DFT results

formula & symmetry & system & theory & remark & average DOS within approximately ±0.4 eV of the Fermi level [states/eV per atom] \\
\hline
Mg12In3Bi & P4/mmm & point defect Cu_Mg (site 1 of 5), 1 out of 24 & DFT-LDA & doubtful & 0.360 \\
ZrCr6Ge6 & P6/mmm & point defect V_Ge⁰ (site 1 of 3), supercell of 39 atoms & DFT (PBEsol) & - & 0.825 \\
Pd2AuSi4 & R-3m & point defect Al_Si (7-fold site), 1 out of 28 & HSE06 hybrid DFT & - & 0.264 \\
PtNi2Ga & I-4m2 & - & rev-vdW-DF2 & - & 1.178 \\